Calculated properties

scheelite LiGdF₄, geometry: r2SCAN; r2SCAN with independent particles and HSE06's gap, where absorption reaches 1 per μm; calculated optical gap: 10.07 eV
Pd3P2S8 in P-3m1, on the r2SCAN+rVV10 structure; G0W0 and the Bethe-Salpeter equation, for the lowest exciton, which may be dark or indirect (remark: estimated for the indirect exciton, with the direct one at 2.33 eV); calculated optical gap: 2.23 eV; vs measured: optical gap = 2.2 eV (trigonal, approximate)
BiVO₂(SeO₃)₂ in No. 14, geometry: r2SCAN; r2SCAN with independent particles and HSE06's gap, where absorption reaches 1 per μm (remark: by direct transitions alone, 0.32 eV above the indirect gap); calculated optical gap: 3.79 eV
SrBi2Nb2O9 in Cmc21, on the r2SCAN structure; G0W0 and the Bethe-Salpeter equation, for the lowest exciton, which may be dark or indirect; calculated optical gap: 3.67 eV; vs measured: band gap = 3.43 eV (orthorhombic)
pyrochlore Sn₂Ta₂O₇, geometry: r2SCAN; r2SCAN with independent particles and HSE06's gap, where absorption reaches 1 per μm (remark: by direct transitions alone, 0.15 eV above the indirect gap); calculated optical gap: 2.46 eV
Bi₃(TeO₆)(BO₃) in No. 173, geometry: r2SCAN; r2SCAN with independent particles and HSE06's gap, where absorption reaches 1 per μm (remark: by direct transitions alone, 0.14 eV above the indirect gap); calculated optical gap: 4.16 eV
NaI in No. 225, lattice parameters and atomic positions from r2SCAN+rVV10; r2SCAN+rVV10 with independent particles and HSE06's gap, where absorption reaches 1 per μm; calculated optical gap: 4.80 eV; vs measured: band gap = 5.9 eV (300 K, Tl-activated scintillator)
Ag₂PdO₂ in No. 71, geometry: r2SCAN; G0W0 and the Wannier-Mott model, for the lowest exciton, which may be dark or indirect (remark: estimated for the indirect exciton, with the direct one at 1.61 eV, and with the binding by the Wannier–Mott model); calculated optical gap: 0.81 eV
Cu2CoSnS4 in I-42m, on the r2SCAN structure; r2SCAN with independent particles and HSE06's gap, where absorption reaches 1 per μm; calculated optical gap: 1.58 eV
Cs₂SnP₂Se₆ in No. 14, lattice parameters and atomic positions from r2SCAN+rVV10; r2SCAN+rVV10 with independent particles and HSE06's gap, where absorption reaches 1 per μm; calculated optical gap: 2.79 eV; vs measured: band gap = 2.06 eV (monoclinic)
spinel Sn₃N₄, geometry: r2SCAN; r2SCAN with independent particles and HSE06's gap, where absorption reaches 1 per μm; calculated optical gap: 2.26 eV; vs measured: band gap = 1.55 eV (γ, spinel)
Bi₂CdS₄ in No. 12, lattice parameters and atomic positions from r2SCAN+rVV10; r2SCAN+rVV10 with independent particles and HSE06's gap, where absorption reaches 1 per μm (remark: by direct transitions alone, 0.33 eV above the indirect gap); calculated optical gap: 2.31 eV